[DFT-LDA] ZnAuLa2Si2 in P-6m2, hexagonal: E_form = -0.8 eV per atom